DFT results

PBE0@PBE run on LiO4I, free-standing 2D crystal finished: ionization energy = 10.2 eV